Simulation summary

According to r²SCAN, an O atom (bonded to 2 In, 1 Ga and 1 Zn; 3.29 Å from the defect) at interstitial H (charge -1; as a hydroxyl; nearest metals In at 2.5 Å, In at 2.7 Å, In at 2.8 Å, Ga at 2.8 Å and Ga at 2.9 Å) in non-crystalline In–Ga–Zn oxide with [In]:[Ga]:[Zn] = 10:1:1 (remark: such values missed their lab check; a learned potential made the glass; it may ionize in a larger cell; metals trap two of the electrons, and in HSE06 such forms are almost never as stable as charge +1) has a nuclear quadrupole coupling constant C_Q of ¹⁷O of -3.34 MHz and a η_Q of 0.33.

According to LAK on r2SCAN geometries, an O atom (bonded to 1 In, 2 Ga and 1 Zn; 3.27 Å from the defect) at interstitial H (charge -1; as a hydroxyl; nearest metals Zn at 2.2 Å, In at 2.4 Å, In at 2.6 Å, In at 2.8 Å and Ga at 3.3 Å) in amorphous In-Ga-Zn oxide (In:Ga:Zn = 2:3:1) (remark: such values missed their lab check; a learned potential made the glass; metals trap two of the electrons, and in HSE06 such forms are almost never as stable as charge +1) has a nuclear quadrupole coupling constant C_Q of ¹⁷O of 3.92 MHz.

At the LAK on r2SCAN geometries level, an O atom (bonded to 2 Ga; 2.67 Å from the defect) at interstitial H (charge -1; as a hydroxyl; nearest metals Ga at 2.3 Å, Ga at 2.3 Å, Ga at 2.4 Å, Ga at 2.5 Å and Ga at 2.9 Å) in a-Ga₂O₃ (remark: such values missed their lab check; a learned potential made the glass; metals trap two of the electrons; includes a lasting rearrangement of the glass) shows a nuclear quadrupole coupling constant C_Q of ¹⁷O of -5.24 MHz.

At the HSE06 on r2SCAN geometries level, an O atom (bonded to 2 Ga and 1 Zn; 2.29 Å from the defect) at interstitial H (charge -1; as a hydroxyl; nearest metals Ga at 2.2 Å, Zn at 2.5 Å, Ga at 2.5 Å, Ga at 2.7 Å and Ga at 3.1 Å) in amorphous Ga-Zn-O with Ga:Zn = 5:1 (remark: such values missed their lab check; a learned potential made the glass; metals trap two of the electrons; includes a lasting rearrangement of the glass) shows a nuclear quadrupole coupling constant C_Q of ¹⁷O of 5.87 MHz.

At the LAK on r2SCAN geometries level, an O atom (bonded to 4 In; 3.71 Å from the defect) at an O vacancy (charge +2; the missing O was bonded to 2 In and 2 Zn; nearest metals Zn at 2.1 Å, In at 2.4 Å, Zn at 2.5 Å, In at 2.7 Å and In at 3.2 Å) in amorphous In-Zn-O with In:Zn = 2:1 (remark: such values missed their lab check; a learned potential made the glass; the sign means little, as η is near 1) shows a nuclear quadrupole coupling constant C_Q of ¹⁷O of -1.88 MHz.

According to HSE06 on r2SCAN geometries, an O atom (bonded to 1 In, 2 Ga and 1 Zn; 3.19 Å from the defect) at interstitial H (charge -1; as H on metal; nearest metals Zn at 1.9 Å, In at 1.9 Å, Zn at 2.2 Å, Zn at 2.5 Å and Zn at 3.2 Å) in amorphous In-Ga-Zn oxide (In:Ga:Zn = 1:1:4) (remark: such values missed their lab check; a learned potential made the glass; usually not the lowest form at this charge; includes a lasting rearrangement of the glass) has a nuclear quadrupole coupling constant C_Q of ¹⁷O of 2.92 MHz.

At the HSE06 on r2SCAN geometries level, an O atom (bonded to 1 In and 2 Ga; 3.20 Å from the defect) at interstitial H (charge +1; as a hydroxyl; nearest metals Ga at 2.4 Å, Ga at 2.5 Å, Ga at 2.6 Å, In at 2.8 Å and Ga at 2.8 Å) in amorphous In-Ga-O with In:Ga = 1:5 (remark: such values missed their lab check; a learned potential made the glass) shows a nuclear quadrupole coupling constant C_Q of ¹⁷O of 5.41 MHz.

According to r²SCAN, an O atom (bonded to 2 Ga and 2 Zn; to 1 Ga and 2 Zn without the defect; 2.50 Å from the defect) at an O vacancy (charge 0; the missing O was bonded to 2 Ga and 1 Zn; nearest metals Zn at 1.5 Å, Ga at 1.9 Å, Ga at 2.4 Å, Zn at 3.2 Å and Zn at 3.4 Å) in amorphous Ga-Zn-O with Ga:Zn = 1:2 (remark: such values missed their lab check; a learned potential made the glass) has a nuclear quadrupole coupling constant C_Q of ¹⁷O of -3.91 MHz and a η_Q of 0.84.

According to r²SCAN, an O atom (bonded to 2 Ga at 1.78 to 1.79 Å) in amorphous Ga-Zn-O with Ga:Zn = 2:1 (sample 4, generated by quenching, no defect introduced) (remark: such values missed their lab check; a learned potential made the glass) has a nuclear quadrupole coupling constant C_Q of ¹⁷O of 4.45 MHz and a η_Q of 0.80.

At the r²SCAN level, an O atom (bonded to 2 In and 2 Zn; 3.35 Å from the defect) at an O vacancy (charge 0; the missing O was bonded to 2 In and 2 Zn; nearest metals In at 1.2 Å, Zn at 2.0 Å, In at 2.5 Å, Zn at 2.7 Å and Zn at 3.6 Å) in amorphous In-Zn oxide (In:Zn = 1:5) (remark: such values missed their lab check; a learned potential made the glass) shows a nuclear quadrupole coupling constant C_Q of ¹⁷O of 4.20 MHz and a η_Q of 0.56.

According to HSE06 on r2SCAN geometries, an O atom (bonded to 4 In at 2.09 to 2.26 Å) in amorphous In-Ga oxide (In:Ga = 3:1) (defect-free, quenched sample 8) (remark: such values missed their lab check; a learned potential made the glass) has a nuclear quadrupole coupling constant C_Q of ¹⁷O of 2.79 MHz.

According to r²SCAN, an O atom (bonded to 3 In and 1 Zn; 2.94 Å from the defect) at an O vacancy holding one H (charge +1; as H on metal; the missing O was bonded to 2 In and 2 Zn; nearest metals Zn at 1.9 Å, In at 2.1 Å, In at 2.2 Å, Zn at 2.3 Å and Zn at 3.0 Å) in amorphous In-Zn-O with In:Zn = 1:1 (remark: such values missed their lab check; a learned potential made the glass) has a nuclear quadrupole coupling constant C_Q of ¹⁷O of -3.56 MHz and a η_Q of 0.84.

According to LAK on r2SCAN geometries, an O atom (bonded to 2 Ga and 2 Zn; to 2 Ga and 1 Zn without the defect; 3.88 Å from the defect) at interstitial H (charge -1; as H on metal; nearest metals Zn at 1.7 Å, Zn at 1.7 Å, Zn at 3.2 Å, Ga at 3.3 Å and Ga at 3.3 Å) in amorphous Ga-Zn-O with Ga:Zn = 1:1 (remark: such values missed their lab check; a learned potential made the glass; usually not the lowest form at this charge) has a nuclear quadrupole coupling constant C_Q of ¹⁷O of 4.31 MHz.

At the HSE06 on r2SCAN geometries level, an O atom (bonded to 3 In; 3.44 Å from the defect) at an O vacancy (charge +2; the missing O was bonded to 2 In and 1 Ga; nearest metals In at 2.0 Å, In at 2.3 Å, Ga at 2.5 Å, In at 3.1 Å and In at 3.4 Å) in non-crystalline In–Ga–Zn oxide with [In]:[Ga]:[Zn] = 2:1:1 (remark: such values missed their lab check; a learned potential made the glass; includes a lasting rearrangement of the glass) shows a nuclear quadrupole coupling constant C_Q of ¹⁷O of 4.94 MHz.

At the r²SCAN level, an O atom (bonded to 3 In and 1 Ga; 1.79 Å from the defect) at an O vacancy (charge +2; the missing O was bonded to 4 In; nearest metals In at 2.1 Å, In at 2.2 Å, In at 2.4 Å, In at 2.7 Å and In at 3.2 Å) in amorphous In-Ga oxide (In:Ga = 2:1) (remark: such values missed their lab check; a learned potential made the glass) shows a nuclear quadrupole coupling constant C_Q of ¹⁷O of 2.21 MHz and a η_Q of 0.13.

According to r²SCAN, an O atom (bonded to 4 Zn; 3.22 Å from the defect) at interstitial H (charge -1; as H on metal; nearest metals Zn at 1.7 Å, Zn at 1.9 Å, Zn at 2.5 Å, Zn at 2.8 Å and Zn at 3.1 Å) in non-crystalline In–Ga–Zn oxide with [In]:[Ga]:[Zn] = 2:1:3 (remark: such values missed their lab check; a learned potential made the glass; usually not the lowest form at this charge; includes a lasting rearrangement of the glass) has a nuclear quadrupole coupling constant C_Q of ¹⁷O of 3.02 MHz and a η_Q of 0.45.

According to HSE06 on r2SCAN geometries, an O atom (bonded to 2 In and 2 Zn; 3.92 Å from the defect) at interstitial H (charge +1; as a hydroxyl; nearest metals Zn at 2.5 Å, In at 2.6 Å, In at 2.7 Å, Zn at 2.9 Å and In at 3.1 Å) in non-crystalline In–Ga–Zn oxide with [In]:[Ga]:[Zn] = 2:1:2 (remark: such values missed their lab check; a learned potential made the glass) has a nuclear quadrupole coupling constant C_Q of ¹⁷O of 3.18 MHz.

According to HSE06 on r2SCAN geometries, an O atom (bonded to 1 In and 2 Ga; 2.63 Å from the defect) at interstitial H (charge -1; as H on metal; nearest metals Ga at 1.7 Å, Zn at 1.8 Å, Ga at 2.8 Å, Ga at 3.0 Å and Ga at 3.1 Å) in non-crystalline In–Ga–Zn oxide with [In]:[Ga]:[Zn] = 1:4:1 (remark: such values missed their lab check; a learned potential made the glass; usually not the lowest form at this charge) has a nuclear quadrupole coupling constant C_Q of ¹⁷O of 6.27 MHz.

At the LAK on r2SCAN geometries level, an O atom (bonded to 1 In, 1 Ga and 2 Zn; 2.49 Å from the defect) at interstitial H (charge -1; as H on metal; nearest metals Zn at 1.7 Å, Ga at 1.9 Å, Ga at 2.8 Å, In at 2.8 Å and Zn at 2.9 Å) in amorphous In-Ga-Zn oxide (In:Ga:Zn = 1:3:6) (remark: such values missed their lab check; a learned potential made the glass; usually not the lowest form at this charge) shows a nuclear quadrupole coupling constant C_Q of ¹⁷O of -1.95 MHz.

According to LAK on r2SCAN geometries, an O atom (bonded to 1 In, 1 Ga and 2 Zn; to 1 Ga and 2 Zn without the defect; 3.06 Å from the defect) at an O vacancy holding one H (charge +1; as H on metal; the missing O was bonded to 1 In, 1 Ga and 2 Zn; nearest metals Ga at 1.9 Å, Zn at 2.3 Å, In at 2.5 Å, Zn at 2.6 Å and Ga at 3.2 Å) in amorphous In-Ga-Zn oxide (In:Ga:Zn = 3:2:1) (remark: such values missed their lab check; a learned potential made the glass; includes a lasting rearrangement of the glass) has a nuclear quadrupole coupling constant C_Q of ¹⁷O of 3.57 MHz.

According to LAK on r2SCAN geometries, an O atom (bonded to 1 In and 3 Zn; 3.85 Å from the defect) at interstitial H (charge -1; as H on metal; nearest metals Zn at 1.6 Å, Zn at 1.7 Å, Zn at 2.8 Å, Zn at 3.1 Å and Zn at 3.2 Å) in amorphous In-Zn oxide (In:Zn = 1:3) (remark: such values missed their lab check; a learned potential made the glass; usually not the lowest form at this charge; includes a lasting rearrangement of the glass) has a nuclear quadrupole coupling constant C_Q of ¹⁷O of 1.89 MHz.

At the r²SCAN level, an O atom (bonded to 1 In, 1 Ga and 2 Zn; 3.95 Å from the defect) at an O vacancy (charge +2; the missing O was bonded to 2 Ga and 2 Zn; nearest metals Ga at 2.1 Å, Zn at 2.2 Å, Zn at 2.5 Å, Ga at 2.6 Å and Ga at 3.4 Å) in non-crystalline In–Ga–Zn oxide with [In]:[Ga]:[Zn] = 1:2:1 (remark: such values missed their lab check; a learned potential made the glass) shows a nuclear quadrupole coupling constant C_Q of ¹⁷O of 1.69 MHz and a η_Q of 0.74.

At the HSE06 on r2SCAN geometries level, an O atom (bonded to 1 In and 3 Ga; 2.87 Å from the defect) at an O vacancy with one H 2.4 Å away (charge -1; as H on metal; the missing O was bonded to 1 In and 2 Ga; the metals nearest to the vacant site are Ga at 1.3 Å, In at 1.9 Å, Ga at 2.2 Å, Ga at 3.6 Å and In at 3.6 Å) in amorphous In-Ga-O with In:Ga = 1:1 (remark: such values missed their lab check; a learned potential made the glass; metals trap two of the electrons, and in HSE06 such forms are almost never as stable as charge +1) shows a nuclear quadrupole coupling constant C_Q of ¹⁷O of 4.14 MHz.

According to r²SCAN, an O atom (bonded to 2 In, 1 Ga and 1 Zn; to 2 In and 1 Ga without the defect; 3.07 Å from the defect) at an O vacancy (charge 0; the missing O was bonded to 1 In, 1 Ga and 2 Zn; nearest metals In at 1.5 Å, Zn at 1.8 Å, Ga at 2.0 Å, Zn at 2.5 Å and Ga at 3.6 Å) in amorphous In-Ga-Zn oxide (In:Ga:Zn = 1:3:2) (remark: such values missed their lab check; a learned potential made the glass) has a nuclear quadrupole coupling constant C_Q of ¹⁷O of 2.51 MHz and a η_Q of 0.37.

At the HSE06 on r2SCAN geometries level, an O atom (bonded to 2 In and 1 Ga; 3.30 Å from the defect) at an O vacancy (charge +2; the missing O was bonded to 2 In and 1 Ga; nearest metals Ga at 2.2 Å, In at 2.5 Å, Ga at 2.5 Å, In at 2.9 Å and In at 3.5 Å) in amorphous In-Ga-O with In:Ga = 1:2 (remark: such values missed their lab check; a learned potential made the glass) shows a nuclear quadrupole coupling constant C_Q of ¹⁷O of 3.97 MHz.

According to HSE06 on r2SCAN geometries, an O atom (bonded to 2 In and 2 Zn at 1.94 to 2.20 Å) in amorphous In-Zn-O with In:Zn = 5:1 (sample 5, generated by quenching, no defect introduced) (remark: such values missed their lab check; a learned potential made the glass; the sign means little, as η is near 1) has a nuclear quadrupole coupling constant C_Q of ¹⁷O of -1.19 MHz.

At the LAK on r2SCAN geometries level, an O atom (bonded to 4 In; 3.84 Å from the defect) at an O vacancy holding one H (charge -1; as H on metal; the missing O was bonded to 3 In; nearest metals In at 1.7 Å, In at 1.9 Å, In at 2.2 Å, In at 3.3 Å and In at 3.7 Å) in a-In₂O₃ (remark: such values missed their lab check; a learned potential made the glass; the structure isn't a minimum in HSE06; it may ionize in a larger cell; metals trap two of the electrons, and in HSE06 such forms are almost never as stable as charge +1) shows a nuclear quadrupole coupling constant C_Q of ¹⁷O of -1.85 MHz.

According to r²SCAN, an O atom (bonded to 3 Ga; 2.55 Å from the defect) at an O vacancy with one H 2.0 Å away (charge -1; as H on metal; the missing O was bonded to 3 In; the metals nearest to the vacant site are In at 1.7 Å, In at 1.7 Å, In at 2.2 Å, Ga at 3.6 Å and Ga at 3.6 Å) in non-crystalline In–Ga–Zn oxide with [In]:[Ga]:[Zn] = 3:1:2 (remark: such values missed their lab check; a learned potential made the glass; metals trap two of the electrons, and in HSE06 such forms are almost never as stable as charge +1) has a nuclear quadrupole coupling constant C_Q of ¹⁷O of 5.97 MHz and a η_Q of 0.52.

According to HSE06 on r2SCAN geometries, an O atom (bonded to 2 In, 1 Ga and 1 Zn; 3.55 Å from the defect) at an O vacancy with one H 2.2 Å away (charge -1; as H on metal; the missing O was bonded to 2 In and 2 Ga; the metals nearest to the vacant site are In at 1.5 Å, Zn at 1.7 Å, In at 2.3 Å, Ga at 2.8 Å and Ga at 3.7 Å) in non-crystalline In–Ga–Zn oxide with [In]:[Ga]:[Zn] = 4:2:3 (remark: such values missed their lab check; a learned potential made the glass; metals trap two of the electrons, and in HSE06 such forms are almost never as stable as charge +1) has a nuclear quadrupole coupling constant C_Q of ¹⁷O of 2.17 MHz.

At the r²SCAN level, an O atom (bonded to 3 In; 2.82 Å from the defect) at interstitial H (charge -1; as H on metal; nearest metals In at 1.8 Å, In at 1.9 Å, In at 3.1 Å, In at 3.3 Å and Ga at 3.4 Å) in amorphous In-Ga-Zn oxide (In:Ga:Zn = 3:1:1) (remark: such values missed their lab check; a learned potential made the glass; usually not the lowest form at this charge) shows a nuclear quadrupole coupling constant C_Q of ¹⁷O of 4.90 MHz and a η_Q of 0.25.

At the r²SCAN level, an O atom (bonded to 2 In and 2 Zn; 2.68 Å from the defect) at interstitial H (charge -1; as a hydroxyl; nearest metals In at 2.5 Å, In at 2.5 Å, Zn at 2.5 Å, In at 2.6 Å and In at 2.7 Å) in non-crystalline In–Ga–Zn oxide with [In]:[Ga]:[Zn] = 5:1:3 (remark: such values missed their lab check; a learned potential made the glass; it may ionize in a larger cell; metals trap two of the electrons, and in HSE06 such forms are almost never as stable as charge +1; includes a lasting rearrangement of the glass) shows a nuclear quadrupole coupling constant C_Q of ¹⁷O of -1.97 MHz and a η_Q of 0.50.